Simulation summary

* wurtzite gallium mononitride (#186), As replacing N complexed with As replacing N, charge +1, spin 1/2, about Cs symmetry, nucleus: Ga with 3 N at 1.92 to 1.93 Å and 1 As at 2.29 Å, 2.29 Å from the atom with the most spin, mean of 2 alike: r²SCAN on HSE06 geometries CQ(⁶⁹Ga) 17.6 MHz, atomic spin population (Voronoi partitioning) 0.000 electrons